At the MACE-MPA-0 (machine-learned potential) level, CoAgAl (I4mm, No. 107) shows a shear modulus (VRH average) of 51.15 GPa, a Young's modulus (Voigt–Reuss–Hill average) of 134.2 GPa, an elastic stiffness constant C11 of 180.7 GPa, an elastic stiffness constant C12 of 72.73 GPa, an elastic stiffness constant C13 of 103.7 GPa and an elastic stiffness constant C33 of 147.3 GPa.
At the GFN1-xTB (tight binding) level, InGa4P5 (I-4m2, No. 119) shows a shear modulus (VRH average) of 37.65 GPa, a Young's modulus (Voigt–Reuss–Hill average) of 96.11 GPa, an elastic stiffness constant C11 of 128.0 GPa, an elastic stiffness constant C12 of 31.39 GPa, an elastic stiffness constant C13 of 54.63 GPa and an elastic stiffness constant C33 of 107.5 GPa.
At the GFN1-xTB (tight binding) level, WSSe (P-6m2, No. 187) shows a shear modulus (VRH average) of 39.56 GPa, a Young's modulus (Voigt–Reuss–Hill average) of 97.10 GPa, an elastic stiffness constant C11 of 195.6 GPa, an elastic stiffness constant C12 of 29.87 GPa and an elastic stiffness constant C13 of 12.09 GPa.
At the MACE-MPA-0 (machine-learned potential) level, In2BAlSb4 (P-4m2, No. 115) shows a shear modulus (VRH average) of 18.48 GPa, a Young's modulus (Voigt–Reuss–Hill average) of 49.31 GPa, an elastic stiffness constant C11 of 74.34 GPa, an elastic stiffness constant C12 of 23.75 GPa, an elastic stiffness constant C13 of 44.80 GPa and an elastic stiffness constant C33 of 79.08 GPa.